Calculated properties

Crystal  Space group  Method  Result  experiment
cesium yttrium iron sulfide CsYFeS3  Cmcm, No. 63  r²SCAN+rVV10  largest atomic moment 3.21 μB; magnetisation 0.00 T; lead of parallel spins over the best other order -25 meV per magnetic atom  -
magnesium oxide MgO  P63/mmc, No. 194  r²SCAN  bulk modulus 166 GPa  MgO (Fm-3m): bulk modulus 159.9 GPa
(109) Cu2In9O2N6 surface  I-4m2, No. 119  r²SCAN  surface energy 0.94 J/m²  -
indium gallium nitride InGa2N3  Cmc21, No. 36  HSE06  calculated least direct gap 2.19 eV; density 6.52 g/cm³; energy above competing phases 38 meV/atom  -
nickel scandium nitride NiSc6N4  I4/mmm, No. 139  phonons alone in r²SCAN, at 300 K  mean free path of electrons at 300 K in r2SCAN 11.3 nm  -
copper cadmium gallium telluride CuCd2GaTe4  I-42m, No. 121  HSE06+D3  calculated least direct gap 1.51 eV; calculated band gap with spin-orbit coupling 1.23 eV; density 6.06 g/cm³; energy above competing phases 22 meV/atom  -
ordered ZnZr0.9375Ti0.0625N2  Pm, No. 6  r²SCAN, harmonic  lowest optical phonon at Γ (negative if imaginary) by r2SCAN 67 cm⁻¹; highest phonon at Γ without the LO shift by r2SCAN 750 cm⁻¹; lowest phonon among the waves that double the cell (negative if imaginary) by r2SCAN 34 cm⁻¹; most imaginary phonon (negative, or 0 if there is none) by r2SCAN 0 cm⁻¹; top of the phonon spectrum by r2SCAN 759 cm⁻¹; mean phonon frequency by r2SCAN 353 cm⁻¹  -
NiAsTe  P213, No. 198  r²SCAN, with independent particles  film's extinction coefficient k at 365 nm 3.41; film's refractive index n at 365 nm 2.33  -
ordered Na0.5Li3.5Cu2PbSn  P-42m, No. 111  r²SCAN, for the best-conducting or the mean polarisation  energy of the lowest plasmon for the best-conducting or the mean polarisation 2.13 eV  -
La2(SeO3)3  Pnma, No. 62  r²SCAN  net magnetic moment 0.00 μB per atom  -
silver cadmium tin oxide Ag2CdSnO4  C2/m, No. 12  r²SCAN  shear modulus 27 GPa; Young's modulus 75 GPa  -
barium copper oxide BaCuO2  Cmcm, No. 63  the spin-polarised Bethe-Salpeter equation (on G0W0's levels from HSE06)  energy of the lowest d-d exciton by the Bethe-Salpeter equation 2.07 eV  -